DFT results

Crystal & Case & Theory & Remark & Mean static dielectric constant at fixed strain & Minimum principal static dielectric constant (clamped, constant strain) & Intermediate principal clamped static permittivity ε^S & Largest principal low-frequency dielectric constant, clamped (fixed strain) \\
\hline
m-phase ZrO$_2$ (P21/c) containing barium at 6.25% and molybdenum at 6.25% of all cations & fully relaxed, single Zr$_{28}$Ba$_2$Mo$_2$O$_{64}$ SQS & DFT (r2SCAN) & the monoclinic phase is strongly distorted & 24.9 & 19.5 & 26.6 & 28.6 \\